When intermetallic Mo2Ni (I4/mcm) (+1.6% biaxial strain in the (001) plane) is calculated with DFT-PBEsol, the density of electronic states g(E) within roughly 0.2 eV on either side of the Fermi level is 1.073 states/eV per atom, the strain-induced change in total energy is 8.885 meV atom⁻¹ and the half-trace of the in-plane stress tensor (compression negative) is 6.557 GPa.

When W (Fd-3m) is calculated with MS2, the density of electronic states g(E) within roughly 0.2 eV on either side of the Fermi level is 1.402 states/eV per atom.

When GeO3Zr (R3m) is calculated with MACE-MPA-0 (machine-learned potential), the elastic constant C44 is 29.56 GPa, the Poisson's ratio (Hill) is 0.340, the longitudinal wave speed c_L in a polycrystal is 5.923 km s⁻¹, the v_t (polycrystal) is 2.917 km s⁻¹ and the elastic-constant Debye temperature T_D is 394.2 K.

We ran DFT (LDA) on KNi2Te2 (potassium nickel telluride) (I4/mmm) and found that its ΔH_f is -0.32 eV atom⁻¹.

When Ga5InP4Sb2 (P3m1) is calculated with r2SCAN0, the computed bandgap is 1.08 eV.

When AlAs4In5Sb2 (P3m1) is calculated with PET-OMAD-S (machine-learned potential), the ΔH_f is -0.15 eV atom⁻¹.

When simple hexagonal Si (P6/mmm) (started as P6/mmm) is calculated with DFT-r2SCAN, the unit cell dimension a is 2.651 angstrom, the cell parameter along the c axis is 2.459 angstrom, the mass density is 3.116 g/cc, the average nearest-neighbor distance is 2.459 angstrom and the min. NN distance for Si is 2.459 angstrom. Experimentally, Si (phase not stated) has a density of 2.33 g/cm³ (77 K).

We ran TASK on Mg2CdI6 (magnesium cadmium iodide) (C2/m) and found that its conduction-band effective mass is 1.38 mₑ.

We ran DFT-r2SCAN on Mn2B (I4/mcm) and found that its unit cell dimension a is 5.022 angstrom, its cell parameter along the c axis is 4.071 angstrom, its mass density is 7.808 g/cc, its average nearest-neighbor distance is 2.110 angstrom, its smallest first-neighbour distance of manganese is 2.147 angstrom and its distance from Mn to its farthest first-shell neighbor is 2.674 angstrom. Experimentally, it has a = 5.148, c = 4.208 Å (CuAl2 type, X-ray diffraction) and a density of 7.2 g/cm³ (CuAl2 type, directly measured, not X-ray, direct density measurement).

When intermetallic MgTi3Co4 (R-3m) is calculated with DFT-r2SCAN (remark: doubtful), the computed bandgap is 0.00 eV.

When ZrNb3Si2 (zirconium niobium silicide) (Fmm2) is calculated with SOGGA11, the density of electronic states g(E) within roughly 0.2 eV on either side of the Fermi level is 0.693 states/eV per atom.

When ordered Hf0.5Zr0.5SiO4 (P422) is calculated with DFT-r2SCAN, the volume per atom is 9.6 Å^3/atom.